Calculated properties

DFT-r2SCAN gives La3Cu4Si4 (Immm) a spectral reflectance R(λ) at 450 nm of 50 %, a spectral reflectance R(λ) at 550 nm of 49 %, a spectral reflectance R(λ) at 633 nm of 48 % and a spectral reflectance R(λ) at 650 nm of 48 %.

DFT-r2SCAN predicts that MgPtAu (Cmcm) has a spectral reflectance R(λ) at 450 nm of 53 %, a spectral reflectance R(λ) at 550 nm of 61 %, a spectral reflectance R(λ) at 633 nm of 64 % and a spectral reflectance R(λ) at 650 nm of 64 %.